{"compound": "Pt2AlGe", "space_group": "P21/c", "system": "(101) surface", "method": "DFT (PBEsol)", "E_vac − E_F [eV]": 4.70}
{"compound": "(02-21) Ag6Ga7O14 surface", "space_group": "R-3, rhombohedral", "method": "DFT (r2SCAN)", "E_vac − E_F [eV]": 5.89}